| crystal | space group | system | method | remark | result |
|---|---|---|---|---|---|
| gas-phase dissociative ionization e⁻ + InCl(OtBu) → In(OtBu) + Cl⁺ + 2 e⁻ | - | - | B2GP-PLYP-D3(BJ)//ωB97X-D3(BJ) | not checked against measurements | thermochemical onset at 0 K 14.85 eV |
| aqueous deprotonation reaction [CrCl$_2$(H$_2$O)$_4$]⁺ → [CrCl$_2$(OH)(H$_2$O)$_3$] + H⁺ | - | - | r²SCAN-D4/SMD//B3LYP-D4 with no outer waters and a literature proton hydration energy | the same calculation in ωB97M-V/SMD missed its lab check; the method's mean absolute error on like measurements is 4.0 log units | acid dissociation exponent at 25 °C 2.4 |
| Tl_i in CDO (SiCOH), CH3/Si = 2/3 | - | Fermi level at mid-gap | DD-PBE0 on r²SCAN geometries | not checked against measurements; the glass is a bond-switching model | equilibrium charge state 1 e |
| a-In-Ga-O (cation ratio In:Ga = 1:2) | - | O atom (neighbours Ga at 1.84 Å (which has 4 O), Ga at 1.93 Å (4 O), Ga at 1.95 Å (4 O); 2.48 Å from the defect) at an O vacancy (charge +1; the missing O was bonded to 1 In and 2 Ga; nearest metals In at 1.9 Å, Ga at 1.9 Å, Ga at 2.3 Å, Ga at 3.1 Å and Ga at 3.7 Å) | LAK on r²SCAN geometries | not checked against measurements; a learned potential made the glass; this form is never the stable one in HSE06 | oxygen-17 isotropic hyperfine coupling (HFC) -84.0 MHz; smallest-magnitude principal component of the oxygen-17 hyperfine interaction -75.0 MHz; principal ¹⁷O hyperfine coupling constant of intermediate magnitude -75.0 MHz; oxygen-17 principal hyperfine parameter A of largest magnitude -101 MHz |
| α-quartz SiO$_2$ | #154 | Al-N pair (Al$_{\mathrm{Si}}$–N$_{\mathrm{O}}$), charge 0, spin 1, about C1 symmetry | DD-PBE0 on HSE06 geometries | - | spin population summed over all Al atoms 0.00 electrons; spin population summed over all N atoms 1.85 electrons; spin population summed over all O atoms 0.14 electrons; spin population summed over all Si atoms 0.01 electrons |
| amorphous multicomponent oxide with In, Ga and Zn cations in a mole ratio of 2:1:2 | - | O atom (bonded to 1 Ga and 3 Zn; 2.79 Å from the defect) at interstitial H (charge -1; as H on metal; nearest metals Ga at 1.6 Å, Ga at 2.1 Å, Zn at 2.9 Å, Ga at 3.2 Å and Ga at 3.2 Å) | DFT (r2SCAN) | not checked against measurements; a learned potential made the glass; usually not the lowest form at this charge; without the cell's charged background, about 0.2 eV higher per unit of positive charge; with the core hole its sign may differ | initial-state contribution to the O 1s binding energy shift from the average over O atoms in the defect-free film 0.46 eV; initial-state oxygen 1s core-electron binding energy minus that of the same atom without the defect -0.06 eV |
| Si0.5Ge0.5(100)-(2×1), with one Cl on each dimer atom | - | etch step (*Ge)(*Si)SiCl2 → the surface without it + SiCl2(g) (SiCl2 leaving; once the site has reacted with 1 HCl), 1.22 nm² cell | RPBE//r²SCAN+rVV10 | not checked against measurements; includes the strain of a crowded layer; one random arrangement of the alloy; the product is barely a minimum | energy of reaction to the adsorbed products, desorption energy not included 1.46 eV |
| CH3CH(CH3)CHC(CH3)CH3 adsorbed on Ru(10-15) | - | - | rev-vdW-DF2 | - | smallest bond length between C of the adsorbate and Ru of the surface 2.11 angstrom; smallest bond length between H of the adsorbate and Ru of the surface 1.87 angstrom; C–H bond length in the adsorbate 1.20 angstrom; longest intra-adsorbate C-C bond length 1.54 angstrom |
| Ir | #225 | jump of one solute Pt atom into a neighboring Ir vacancy, 2.72 Å jump with fractional vector 0, 0.5, 0.5 | LAK + a wind-force scattering model | the same calculation in r2SCAN missed its lab check; the calculated sign isn't robust; its sign is often wrong in transition metals | electron-wind coefficient K = Z*$_{wind}$ ρ for current along the jump (negative for a push along the electron flow) 0.000 uOhm cm |
| 4H-SiC | #186 | B-H pair (B$_{\mathrm{Si}}$–H$_{\mathrm{i}}$), 4H polytype, charge 0, on the Si site with 4 C at 1.89 to 1.90 Å, atom: C with 1 H at 1.09 Å and 3 Si at 1.86 Å, 1.1 Å from the defect | HSE06 ΔSCF on r²SCAN geometries | such values missed their lab check; it made C-H's shift too negative; r2SCAN's shift here is over 25% off that measured for like bonds | C 1s core-level shift relative to the same site in the perfect crystal 0.05 eV; C 1s core-level binding energy shift relative to the average over C sites in the perfect crystal 0.03 eV |
| a-InGaZnO$_4$ model prepared by cooling at 270 K/ps | - | In atom (with a share of the trapped electrons; neighbours O at 2.10, 2.19, 2.19 and 2.20 Å; nearest metal In at 2.80 Å; 3.04 Å from the defect) at interstitial H (charge -1; as a hydroxyl; nearest metals Zn at 2.5 Å, In at 2.7 Å, Ga at 2.9 Å, In at 3.0 Å and In at 3.0 Å) | r²SCAN ΔSCF | not checked against measurements; a learned potential made the glass; it may ionize in a larger cell; metals trap two of the electrons, and in HSE06 such forms are almost never as stable as charge +1; without the cell's charged background, about 0.2 eV higher per unit of positive charge | In 3d core-level binding energy shift relative to the In average in the defect-free film -0.76 eV |
| amorphous In-Ga-Zn oxide (In:Ga:Zn = 5:1:6) | - | O atom (bonded to 4 Zn; 3.38 Å from the defect) at interstitial H (charge -1; as a hydroxyl; nearest metals Zn at 2.4 Å, Ga at 2.5 Å, Zn at 2.6 Å, In at 2.8 Å and In at 3.0 Å) | HSE06 on r²SCAN geometries | such values missed their lab check; a learned potential made the glass; it may ionize in a larger cell; metals trap two of the electrons, and in HSE06 such forms are almost never as stable as charge +1 | ¹⁷O quadrupole coupling constant (C_Q) -1.81 MHz |
| decomposition of adsorbed CNH$_2$ to adsorbed NH$_2$ and adsorbed atomic carbon over the Si-terminated (011) surface of MnP-structured RhSi (lattice constants b < a < c) | - | - | harmonic transition-state theory on optB88-vdW//rev-vdW-DF2 | the same calculation in rev-vdW-DF2 missed its lab check on barriers | log10(k$_f$/s⁻¹) at 200 °C -1.2; log10(k$_f$/s⁻¹) at 300 °C 1.3; log10(k$_f$/s⁻¹) at 400 °C 3.0; log10 k$_b$ (s⁻¹ per site, unit coverages) at 300 °C -0.1 |
| silicon adatom on a free-standing trigonal-prismatic (2H) MoSe$_2$ monolayer | - | - | hybrid DFT (HSE06) | the same atoms are lower as another defect; such sites, shapes and spins missed their lab check | out-of-plane height of Si above the monolayer's outer atomic plane in the +1 charge state 1.60 angstrom; Bader charge of the Si atom in charge state +1 0.78 e; μ$_{spin}$, net, at charge 0 2 Bohr magnetons; nearest-neighbour Si–Se distance in charge state 0 2.34 angstrom; out-of-plane height of Si above the monolayer's outer atomic plane in the 0 charge state 2.32 angstrom; Bader charge of the Si atom in charge state 0 0.34 e |
| interstitial H near the interface of nitrided SiO2 on the polar faces of 4H-SiC | - | 2.1 Å into the 4H-SiC from interface 2, the C face, (000-1), of 4H-SiC against nitrided SiO2, bonded to 1 C at charge +1, bonded to 1 C at charge -1, Fermi level at the VBM of 4H-SiC, against H2 molecules | hybrid DFT (HSE06) | one site in one model; not checked against measurements | formation energy of the +1 charge state -0.35 eV; formation energy of the 0 charge state 0.93 eV; formation energy of the -1 charge state 2.49 eV |
| O migration toward the Al-terminated (110) face of Al$_3$Ta from below | - | the most weakly bound atom of an adsorbed layer of 10.0 O atoms/nm² (7 per cell), with the others left on the surface, from its most stable site 2.15 to 5 Å deep to that up to 2.15 Å deep | RPBE on rescaled rev-vdW-DF2 geometries | not checked against measurements | overall electronic energy barrier (w/o ZPVE) 0.14 eV |
| t-Hf$_{0.5}$Zr$_{0.5}$O$_2$ (112) slab in vacuum (P42/nmc, 3 cation layers) | - | indexed on a 3.6 × 3.6 × 5.2 Å cell, Hf and Zr in alternate planes, bare, held to its symmetry | r²SCAN+rVV10 | not checked against measurements; keeps its phase only while its symmetry is held | surface stress along the 5.06 Å cell edge (tensile positive) -3.24 N/m; tension-positive surface stress at right angles to the cell's 5.06 Å side 4.40 N/m; magnitude of the surface shear stress along the 5.06 Å cell edge 0.01 N/m |
| formation of cyclo[CH(Si)CHCHCHCH]* and I* from cyclo[CH(SiI)CHCHCHCH]* on the Si termination of IrSi(011) (lattice constants b < a < c) | - | - | r²SCAN+rVV10//rev-vdW-DF2 | the same calculation in rev-vdW-DF2 missed its lab check | E$_a$ from the adsorbed reactant 0.95 eV |
| monoclinic HfO$_2$($\bar{1}$11) hydroxylated to 2.3 bridged and 2.3 terminal OH groups/nm² | - | surface O atom (bonded to 3 Hf, and to Si of the adsorbate; 1.0 Å below the adsorbate-free surface's top heavy atom) beside intact adsorbed Si2Cl6, coverage 0.76 per nm² | r²SCAN ΔSCF on r²SCAN+rVV10 geometries | its lab check passed, but had no case like this; partly dissociated, with a bond stretched by over 18%; at best metastable, as a reacted form is lower | E$_B$(O 1s) (adsorbate-free surface E$_{vac}$ = 0, calibrated to one experimental line) 536.04 eV; ΔBE(O 1s) vs. the substrate peak 0.83 eV; initial-state term of ΔE$_B$(O 1s) relative to the substrate line 0.50 eV; final-state contribution to the O 1s core-level shift relative to the substrate peak 0.33 eV |
| NiSi | #62 | MnP-type structure, axes b < a < c, in biaxial tension in (001), equal strains in the plane, free along its normal | DFT (r2SCAN) | - | initial slope of the equibiaxial stress–strain curve 335 GPa |
| decomposition of adsorbed CHCN to adsorbed CH and adsorbed CN on the Ni(111) surface | - | - | optB88-vdW//rev-vdW-DF2 | the same calculation in rev-vdW-DF2 missed its lab check | E$_a$ from the adsorbed reactant 0.76 eV |
| amorphous Al$_2$O$_3$ film surface with an areal OH density of 7.2/nm² | - | reaction O-H* + BuCHCH2 → O-(BuCHCH2·H)* (BuCHCH2 = 1-hexene), 1.11 nm² cell, gas at 10 Pa | transition-state theory on HSE06-D3(BJ)//r²SCAN+rVV10 | r2SCAN+rVV10 missed its lab check on sticking probabilities; one patch of a glass that a learned potential made; the slab has a lower form | Arrhenius activation energy of the surface reaction starting from the adsorbed state at 250 °C 1.59 eV; lg(k/s⁻¹) for the reaction starting from the adsorbed state, 250 °C -4.8; log10(k_−1/s⁻¹) for the reverse step at 250 °C -3.6; log10(forward TOF / s⁻¹) at 250 °C, without the back reaction -10.1 |
| H-terminated Si(110) | - | reaction GeCl2(g) + H* → GeHCl2* (insertion in a surface bond) at a surface Si atom, 1.25 nm² cell | transition-state theory on rev-vdW-DF2//r²SCAN+rVV10 | not checked against measurements | log10 of the surface reaction rate constant in s⁻¹, starting from the adsorbed state, at 800 °C 6.1; log10 of the surface reaction rate constant in s⁻¹, starting from the adsorbed state, at 1000 °C 7.1 |
| aqueous cleavage of the Si-N bond of Si(NH2)3-NHSiH3 (a cluster model of silicon nitride) by water (helped by acetic acid) | - | 3 further explicit waters, etchant at 1 mol/L, associative path | ωB97M-V/SMD//B3LYP-D4 | this method missed its lab check | G(reactant complex) − G(separated reactants) at 25 °C 1.6 kJ/mol; ΔG of TS1 for Si-O bond formation at 25 °C with respect to the separate reactants 25.3 kJ/mol; free energy of intermediate 1 (adduct) at 25 °C with respect to the separated reactants 1.1 kJ/mol; relative Gibbs energy of the adduct INT2 (25 °C, separated reactants as zero) -6.4 kJ/mol; Gibbs free energy of TS3 (H transfer) relative to the separated reactants at 25 °C 11.2 kJ/mol; Gibbs free energy change for forming the third intermediate (adduct) from the isolated reactants at 25 °C -26.8 kJ/mol |